{"formula": "CoNiPt2", "sg": "Pmm2", "xc": "PBEsol+DMFT", "largest lasting moment of a d shell in the paramagnet [μB]": 1.298, "largest instantaneous moment of a d shell [μB]": 1.806, "mass enhancement of the quasiparticles": 2.373}
{"formula": "AgBaSi6", "sg": "No. 123", "case": "at the lattice parameters of BaAgGa6", "xc": "PET-OMat-S (machine-learned potential)", "shear modulus (Hill average) [GPa]": 8.26, "Young's modulus (Hill average) [GPa]": 22.63, "elastic constant C11 [GPa]": 74.98, "elastic constant C12 [GPa]": 47.43, "elastic constant C13 [GPa]": 25.09, "elastic constant C33 [GPa]": 18.66}
{"formula": "GaAlPt2Ir2Ca4", "sg": "No. 5", "xc": "MACE-MPA-0 (machine-learned potential)", "remark": "without LO-TO splitting", "top optical phonon [cm⁻¹]": 326}
{"formula": "InTi4SiC2", "sg": "No. 187", "xc": "HSE06", "density of states within about 0.2 eV of the Fermi level [states/eV per atom]": 0.287, "shear modulus (Hill average) [GPa]": 123.0, "Young's modulus (Hill average) [GPa]": 294.0, "elastic constant C11 [GPa]": 330.5, "elastic constant C12 [GPa]": 82.30, "elastic constant C13 [GPa]": 77.26}
{"formula": "LuNaTe2", "sg": "No. 166", "xc": "PBEsol", "volume [Å³ per atom]": 29.7}
{"formula": "MoW2", "sg": "No. 63", "case": "+2.4% biaxial strain parallel to (001)", "xc": "r2SCAN", "longest distance from Mo to its first shell of neighbours [Å]": 2.808, "strain normal to the (001) plane [%]": -2.008}
{"formula": "nickel selenite", "sg": "No. 62", "case": "-1.5% biaxial strain parallel to (001)", "xc": "PBEsol", "remark": "not the ground state", "volume [Å³ per atom]": 10.4}
{"formula": "ZrSc2Mg", "sg": "No. 123", "xc": "SevenNet-l3i5 (machine-learned potential)", "remark": "doubtful: it relaxed to a cell whose proportions differ from the given one's by over 8%", "shear modulus (Hill average) [GPa]": 16.60, "Young's modulus (Hill average) [GPa]": 44.24, "elastic constant C11 [GPa]": 71.00, "elastic constant C12 [GPa]": 27.33, "elastic constant C13 [GPa]": 32.35, "elastic constant C33 [GPa]": 70.99}
{"formula": "Mn2LaSi2N", "sg": "No. 65", "xc": "PBEsol+DMFT", "largest lasting moment of a d shell in the paramagnet [μB]": 2.014, "largest instantaneous moment of a d shell [μB]": 2.608}
{"formula": "Zn3AuPt4", "sg": "No. 139", "xc": "SevenNet-l3i5 (machine-learned potential)", "shear modulus (Hill average) [GPa]": 42.51, "Young's modulus (Hill average) [GPa]": 118.8, "elastic constant C11 [GPa]": 228.3, "elastic constant C12 [GPa]": 183.9, "elastic constant C13 [GPa]": 168.0, "elastic constant C33 [GPa]": 236.8}
{"formula": "TiW2SiC4", "sg": "No. 156", "xc": "SCAN", "volume [Å³ per atom]": 12.1}
{"formula": "Li2HPS4", "sg": "No. 1", "xc": "HSE06", "mean electron mass [electron masses]": 1.14}